First-principles data

derived from AMSET without the carriers' screening of phonons (r2SCAN's bands fitted to HSE06's, with spin-orbit coupling), and from the phonons' Boltzmann equation (r2SCAN) gives Th3P4 (I-43d) (temperature: 600, bands: hse06, carriers: electrons, doping: 19) a peak figure of merit with electrons at 600 K for the lattice scaled from 300 K of 0.4.

r2SCAN+rVV10 gives In₄TeSe₂ (No. 58) (metal: Ag) a reduction limit against Ag of 0.16 V and a capacity for Ag of the first step of reduction of 13 mAh/g.

r²SCAN gives Al6TeO12 (R-3) a shear modulus of 167 GPa and a Young's modulus of 409 GPa.

r²SCAN gives LiBa₂UO₄N (No. 123) a volume of 16 Å³ per atom.

HSE gives AgAuInAlTe₄ (No. 82) a computed least direct gap of 1.05 eV.

r²SCAN gives IrGeP (Pmn21) a net moment of 0.0 μB per atom.

r2SCAN+rVV10 gives Tl2InGaTe4 (I-42m) (temperature: 300) a lattice thermal conductivity along c at 300 K by the Boltzmann equation in r2SCAN of 0.86 W/(m K).

r²SCAN gives ZrZn (Pm-3m) a root-mean-square Fermi velocity of 4.12 10⁵ m/s, a plasma frequency along a of 1.90 eV, a plasma frequency along b of 1.90 eV and a plasma frequency along c of 1.90 eV.

r²SCAN gives Sc₃BN (No. 166) a largest atomic moment of 0.07 μB, a magnetisation of 0.00 T and a size of the spin polarisation at Fermi level of 1 %.

Boltzmann equation in PET-OMat, on a structure that the potential relaxed and DFT didn't predicts that MgNiO₂ (No. 166) (temperature: 300) has a mean lattice thermal conductivity at 300 K by the Boltzmann equation in a learned potential of 15.01 W/(m K), a lattice thermal conductivity in its best direction at 300 K by the Boltzmann equation in a learned potential of 17.35 W/(m K), a lattice thermal conductivity in its worst direction at 300 K by the Boltzmann equation in a learned potential of 10.34 W/(m K), a ratio of the best direction's lattice thermal conductivity to the worst's at 300 K by the Boltzmann equation in a learned potential of 1.68, a mean lattice thermal conductivity with one isotope of each element at 300 K by the Boltzmann equation in a learned potential of 15.71 W/(m K) and a mean width of the phonons, as a share of their frequency, at 300 K by the Boltzmann equation in a learned potential of 1.33 %.

r²SCAN gives the (110) face of MnSiB (No. 107) (without spin polarization) a surface energy of 2.5 J/m².

r²SCAN predicts that the (010) face of tantalum monoboride (No. 63) has a work function of 4.8 eV. When TaB (Cmcm) is measured, the work function is 2.9 eV.

r²SCAN gives V5MoN6 (P-62m) a bulk modulus of 360 GPa.

r2SCAN+rVV10 gives Si₃As₄O₁₂ (No. 5) a density of 3.48 g/cm³ and a cohesive energy of 5.25 eV/atom.

r2SCAN+U+rVV10 gives TaVO₅ (No. 85) a shear modulus of 59 GPa and a Young's modulus of 134 GPa.

r²SCAN gives Ba₂SrC₆F₅ (No. 187) a net moment of 0.0 μB per atom.

r²SCAN gives the (010) surface of TlAu3S2 (Ima2) a surface energy of 0.5 J/m².

r2SCAN+U gives Fe₅NbO₁₀ (No. 2) an energy of formation of -2.0 eV per atom.

perturbation theory (r2SCAN) gives zinc-blende gallium(III) phosphide (temperature: 300, bands: hse06, carriers: holes, doping: 19) an electronic permittivity, as AMSET was given it of 9.4.

GGA-PBEsol predicts that Sc₂TiNbCN₃ (No. 186) has a volume of 11 Å³ per atom.

G0W0@r2SCAN gives BP3O6N2 (C2) a computed least direct gap by G0W0 with spin-orbit coupling of 9.40 eV and a computed excess of the least direct gap over the band gap by G0W0 with spin-orbit coupling of 0.56 eV.

r²SCAN gives Cs₂Sr₂SbAsO₆ (No. 143) a shear modulus of 19 GPa and a Young's modulus of 47 GPa.

r²SCAN predicts that ScIr₃B (No. 194) has a net moment of 0.0 μB per atom.

GGA-PBEsol predicts that the (11-23) surface of Y4NiRh2Pd (R-3m) (no spin) has a surface energy of 1.4 J/m².

r²SCAN gives the (010) surface of Ba2TiO4 (P21/c) an ionization potential of 4.5 eV.

r²SCAN predicts that the (110) face of Co₄Be₃Al (No. 229) (without spin polarization) has a surface energy of 2.8 J/m².

r²SCAN predicts that Sc₃AlO (No. 221) (spin-orbit: if heavy) has a phonon-limited resistivity at 300 K along the best direction in r2SCAN, with any correction for spin-orbit coupling of 31.47 μΩ cm, a ratio of the highest to the lowest resistivity by direction in r2SCAN, with any correction for spin-orbit coupling of 1.00, a phonon-limited resistivity at 77 K by Ziman's formula in r2SCAN, with any correction for spin-orbit coupling of 3.09 μΩ cm, a rise of the phonon-limited resistivity with temperature at 300 K in r2SCAN, with any correction for spin-orbit coupling of 0.400 % per K, a Drude lifetime of the electrons at 300 K in r2SCAN, with any correction for spin-orbit coupling of 11.2 fs and a plasma energy in r2SCAN of 3.73 eV.

r2SCAN+rVV10 predicts that HfTi₂B₆ (No. 166) has an energy of formation of -1.1 eV per atom.

r2SCAN+rVV10 predicts that arsenic(III) sulfide (No. 164) has a shear modulus of 24 GPa and a Young's modulus of 61 GPa. In the lab, As2S3 (amorphous) shows a shear modulus of 6.1 GPa. In the lab, As2S3 (amorphous, glass) shows a Young's modulus of 16 GPa.

r²SCAN gives Be16BC7 (P4/mmm) an energy of formation of -0.2 eV per atom.

G0W0@r2SCAN, with spin-orbit coupling where it matters, at 300 K predicts that MgGa2N2 (R-3m) (start: r²SCAN, carriers: holes) has a density-of-states mass of the holes by G0W0 of 1.96 mₑ.

r²SCAN gives Sr₃PbO₄ (No. 217) a density of 6.34 g/cm³, an energy above competing phases of 14 meV/atom and a cohesive energy of 4.96 eV/atom.